## NbFe2Ni8 (C2/m)
r2SCAN meta-GGA results
Nb magnetic moment: -0.14 μB
Fe magnetic moment: 3.12 μB

## Pa2NHTe2 (Ibam)
r2SCAN meta-GGA results
Pa magnetic moment: 0.69 μB
N magnetic moment: -0.06 μB
H magnetic moment: 0.04 μB
Te magnetic moment: -0.05 μB

## La4CoO8 (Cmmm)
r2SCAN+U results
Co magnetic moment: 0.94 μB

## Na3LiCoTeO6 (C2)
r2SCAN+U results
Co magnetic moment: 2.62 μB

## LiPaTiS4 (Imma)
r2SCAN meta-GGA results
Pa magnetic moment: 0.53 μB
Ti magnetic moment: 1.01 μB

## Tl3PaBr7 (Cm)
r2SCAN+rVV10 results
Pa magnetic moment: 0.96 μB

## KZnPuSe3 (Cmcm)
r2SCAN+rVV10 results
Pu magnetic moment: 4.83 μB

## NiCo2FeSe6 (R3)
r2SCAN meta-GGA results
Ni magnetic moment: 0.50 μB
Fe magnetic moment: 2.05 μB

## CaNi2Pt (R-3m)
r2SCAN meta-GGA results
Ni magnetic moment: 0.54 μB

## RbHg2MnBr8 (P-1)
r2SCAN+U+rVV10 results
Mn magnetic moment: 3.96 μB

## AgFe2I6Cl2 (P-3)
r2SCAN+U+rVV10 results
Ag magnetic moment: -0.09 μB
Fe magnetic moment: 3.68 μB
I magnetic moment: 0.05 μB
Cl magnetic moment: 0.17 μB

## MnV2SbO8 (Cmmm)
r2SCAN+U results
Mn magnetic moment: 3.37 μB
V magnetic moment: 0.90 μB

## Co3IrPt4 (Pmma)
r2SCAN meta-GGA results
Ir magnetic moment: 0.56 μB

## U4Ru7Ge6 (Im-3m)
r2SCAN meta-GGA results
U magnetic moment: 1.87 μB

## MgMn2Te4 (Fd-3m)
r2SCAN+rVV10 results
Mg magnetic moment: 0.03 μB
Mn magnetic moment: 4.13 μB
Te magnetic moment: -0.12 μB

## YZrCo6B4 (Pmmm)
r2SCAN meta-GGA results
Zr magnetic moment: 0.13 μB

## Hf2CrIr (P4/mmm)
r2SCAN meta-GGA results
Hf magnetic moment: -0.15 μB
Cr magnetic moment: 1.49 μB
Ir magnetic moment: 0.05 μB

## FrEuMnSe3 (Cmcm)
r2SCAN+rVV10 results
Eu magnetic moment: 6.52 μB
Mn magnetic moment: 4.08 μB

## Cs2NiCo3F12 (C2/m)
r2SCAN+U results
Ni magnetic moment: -1.71 μB

## Fe7B3 (P6_3mc)
r2SCAN meta-GGA results
B magnetic moment: -0.20 μB

## Pd6Pt2Au3 (P-1)
r2SCAN meta-GGA results
Pt magnetic moment: 0.36 μB

## V3Mn4Ge (Pmmm)
r2SCAN meta-GGA results
Ge magnetic moment: -0.06 μB

## HfV2Fe9 (R-3m)
r2SCAN meta-GGA results
Hf magnetic moment: -0.40 μB
V magnetic moment: -2.28 μB

## InVF6 (Fm-3m)
r2SCAN+U results
V magnetic moment: 1.55 μB